Calculated properties

Calculations on ScSnGe2 (Cmcm) with DFT (r2SCAN) yield an average distance between Sn and its 12 nearest neighbours of 3.127 Å.
With DFT (r2SCAN), we obtain for the Pd-Au-In-Sn compound Pd₂Au₈InSn (P1̄) an average distance between Sn and its 12 nearest neighbours of 2.939 Å.
Calculations on In3Sn3GaBi (Pmm2) with DFT-PBEsol yield an average distance between Sn and its 12 nearest neighbours of 3.344 Å.
Calculations on the Zr-Ag-In-Sn compound Zr₂Ag₂InSn₃ (Fmmm) with DFT (r2SCAN) yield an average distance between Sn and its 12 nearest neighbours of 3.113 Å.
With DFT-PBEsol, we obtain for the Cd-In-Sn compound CdIn₄Sn₄ (Cm) an average distance between Sn and its 12 nearest neighbours of 3.305 Å.